Simulation summary

DD-RSH-CAM + a hydrogenic model with r2SCAN's band mass predicts that interstitial Ag in wurtzite InN (P63mc) (remark: an unsure finite-size correction; a lower state may be missing; less sure for a partly filled d or f shell; this method missed its lab check) has an E(+/0) - E_VBM of 0.68 eV and a donor ionization energy (+/0) of 0.00 eV.

r2SCAN with HSE06 band edges gives the Ru interstitial in Al7BN8 (Cm) (ordered alloy) (remark: a lower state may be missing; less sure for a partly filled d or f shell; the host's gap may be too narrow) an E(2+/0) - E_VBM of 2.15 eV, an E_CBM - E(2+/0) of 2.93 eV, an acceptor ionization energy (0/-) of 3.54 eV and an E_CBM - E(0/-) of 1.55 eV.

r²SCAN gives a defect pair of a Sc-for-Hf substitution and a Sc-for-Hf substitution in polar orthorhombic HfO2 (Pca2_1) (minimum-energy configuration at every charge state) (remark: the pair may not be bound; its two charges lie on unlike sites or axes; not checked against measurements) an E(0/2-) - E_VBM of 0.46 eV, a pressure coefficient of ε(0/-2) − EV of -4 meV/GPa and a d(EC − ET)/dp, 0/-2 level of 15 meV/GPa.

HSE gives a K-for-Y substitution in rhombohedral YOF (R-3m) (remark: a charge may not be stable; the host's gap may be too narrow) an E(+/0) - E_VBM of 1.52 eV, a donor ionization energy (+/0) of 5.12 eV, an acceptor ionization energy (0/-) of 1.54 eV, an E_CBM - E(0/-) of 5.10 eV, an E(-/2-) - E_VBM of 1.61 eV and an E_CBM - E(-/2-) of 5.03 eV.

G0W0 from r2SCAN + r2SCAN relaxation energies predicts that a Ce-for-Ta substitution in ferroelectric TaLiO3 (remark: less sure for a partly filled d or f shell; the host's gap is unsure; not converged with the cell's size; not checked against measurements) has an E(3+/+) - E_VBM of 0.93 eV and an E(-/2-) - E_VBM of 4.43 eV.

HSE gives a N-for-O substitution in theta-Al2O3 (C2/m) (at the O site with 3 Al neighbors (average distance 1.79 Å), spin moment 0 μB in the +1 charge state and 1 μB in the 0 charge state) an E(+/0) - E_VBM of 1.31 eV and a donor ionization energy (+/0) of 5.27 eV.

DD-RSH-CAM gives the Mo interstitial in C-type Sc2O3 (remark: a lower state may be missing; less sure for a partly filled d or f shell; the host's gap may be too wide; this method missed its lab check) an E(5+/4+) - E_VBM of 1.90 eV, an E_CBM - E(5+/4+) of 5.38 eV, an E(4+/3+) - E_VBM of 2.30 eV, an E_CBM - E(4+/3+) of 4.98 eV, an E(+/0) - E_VBM of 5.32 eV and a donor ionization energy (+/0) of 1.96 eV.

DD-RSH-CAM predicts that Pb on Ga's site in zinc-blende GaP (F-43m) (remark: spin-orbit coupling matters here, and is left out; a charge may not be stable; this method missed its lab check) has an E(+/0) - E_VBM of 1.77 eV, a donor ionization energy (+/0) of 0.54 eV, an acceptor ionization energy (0/-) of 1.99 eV and an E_CBM - E(0/-) of 0.32 eV.